{"compound": "Ga2In4SbP5", "space_group": "C2, No. 5", "method": "HSE", "remark": "doubtful: it includes the strain energy of another functional's geometry", "mixing energy relative to In2GaP3 and In2GaSb3 in the P-4m2 structure [meV atom⁻¹]": 31.93}